{"formula": "CrIr3", "sg": "Pm-3m", "case": "(111) surface, 4.4 Å film", "xc": "mBEEF", "remark": "doubtful: it includes the strain energy of another functional's geometry", "surface formation energy [J/m²]": 2.66}
{"formula": "TiMoN", "sg": "P4/nmm", "xc": "r²SCAN", "mean atomic volume [Å³/atom]": 11.8}
{"formula": "MgHg₂Se₂S", "sg": "P1", "xc": "r²SCAN", "K0 [GPa]": 52}
{"formula": "MoRhP", "sg": "Pnma", "case": "(0 1 0) surface, 7.8 Å slab", "xc": "r²SCAN", "E_vac − EF [eV]": 4.72}
{"formula": "thortveitite (Sc₂Si₂O₇)", "sg": "C2/m", "case": "niobium at the silicon position (Nb_Si), 1 out of 8", "xc": "HSE", "theoretical largest energy gap near the Fermi level [eV]": 4.212, "theoretical energy of the lowest unoccupied state relative to the highest occupied state [eV]": 1.906, "cell spin magnetic moment [μ_B]": 1, "largest single-site spin moment (m_max) [μ_B]": 0.458}
{"formula": "Na2BaMgP2O8", "sg": "P-3", "case": "N substituting for O (5-fold site), 1 in 24", "xc": "r²SCAN", "theoretical largest energy gap near the Fermi level [eV]": 4.478, "theoretical energy of the lowest unoccupied state relative to the highest occupied state [eV]": 0.000}
{"formula": "B₅N₃As₂", "sg": "Cm", "xc": "r²SCAN", "E_f [eV atom⁻¹]": -0.22}
{"formula": "CaCdI₄", "sg": "C2/m", "case": "freestanding sheet, 2 layers thick", "xc": "HSE06+D3", "theoretical Eg^dir [eV]": 3.556, "mh* (harmonic average over directions) [m_0]": 1.017}
{"formula": "Ag₄Cu", "sg": "Cmcm", "case": "(0 0 1) surface, 8.0 Å slab", "xc": "r²SCAN", "surface formation energy [J/m²]": 1.06}
{"formula": "CsIn₅S₈", "sg": "C2/m", "case": "neutral missing indium atom (v_In) (site 2 of 3), cell size N_atoms = 28", "xc": "LDA", "remark": "doubtful", "cell spin magnetic moment [μ_B]": 0.332, "largest single-site spin moment (m_max) [μ_B]": 0.080}
{"formula": "zircon-type PrCrO₄", "case": "(1 1 0) surface, 7.7 Å slab", "xc": "PET-OMat-S (machine-learned potential)", "surface formation energy [J/m²]": 0.59}
{"formula": "TiNi₆Ga", "sg": "P4/mmm", "xc": "OFR2", "DOS within ~0.4 eV of EF [states/eV per atom]": 0.794}
{"formula": "ordered Cd₀.₇₅Hg₀.₂₅S₀.₅Se₀.₅", "sg": "R3m", "case": "(11-20) surface, 4.2 Å slab", "xc": "HSE12", "theoretical electronic band gap [eV]": 2.91}
{"formula": "Sr9LaPd4In2", "sg": "C2/m", "case": "far pair", "xc": "mBEEF", "DOS within ~0.4 eV of EF [states/eV per atom]": 0.610}
{"formula": "Ru₂Pt₃", "sg": "R-3m", "case": "(10-11) surface, 4.7 Å slab", "xc": "MACE-MPA-0 (machine-learned potential)", "surface formation energy [J/m²]": 2.20}
{"formula": "RhNi₃", "sg": "I4/mmm", "xc": "vdW-DF2", "theoretical electronic band gap [eV]": 0.00}
{"formula": "Zr₃Ni₄Sb₂As₂", "sg": "Fmm2", "case": "neutral nickel-on-zirconium antisite (Ni_Zr) (10-fold site), cell size N_atoms = 33", "xc": "HSE", "remark": "doubtful: the moment doesn't fit the electron count, so bands are partly filled on this k-mesh", "theoretical largest energy gap near the Fermi level [eV]": 0.284, "theoretical energy of the lowest unoccupied state relative to the highest occupied state [eV]": 0.000, "cell spin magnetic moment [μ_B]": 2.5, "largest single-site spin moment (m_max) [μ_B]": 1.123}
{"formula": "Zr₅P₂Se₄", "sg": "C2/m", "case": "lead at the zirconium position (Pb_Zr) (site 1 of 3), 1 out of 15", "xc": "mBEEF", "DOS within ~0.4 eV of EF [states/eV per atom]": 0.416}
{"formula": "La₅AuSn₂", "sg": "Pbam", "case": "germanium at the tin position (Ge_Sn), 1 out of 8", "xc": "HSE", "substitution energy [eV]": 0.21}
{"formula": "ZnTiN₂", "sg": "I-42d", "case": "neutral missing titanium atom (v_Ti), 40-atom supercell, referenced to the pure elements", "xc": "SevenNet-l3i5 (machine-learned potential)", "E_f [eV]": 9.34}
{"formula": "YbAuSb", "sg": "P63mc", "case": "(10-10) surface, 4.0 Å film", "xc": "SCAN+rVV10", "remark": "doubtful: it includes the strain energy of another functional's geometry", "surface formation energy [J/m²]": 0.95}
{"formula": "Rh2O3(II)-type Ga₂O₃", "case": "(0 1 0) surface, 5.0 Å slab", "xc": "HSEsol", "ionization potential [eV]": 7.63}
{"formula": "MgGa₂SnN₄", "sg": "Pm", "case": "neutral oxygen interstitial (Oᵢ), 32-atom supercell, referenced to the pure elements", "xc": "SCAN", "remark": "doubtful: it includes the strain energy of another functional's geometry", "E_f [eV]": 0.47}
{"formula": "Rh2ZnIn5", "sg": "P42/m", "case": "(001) surface, 7.1 Å film", "xc": "r²SCAN", "avg. NN distance rNN [angstrom]": 2.617, "film thickness (nucleus to nucleus) [angstrom]": 6.826, "shortest nearest-neighbor distance [angstrom]": 2.570}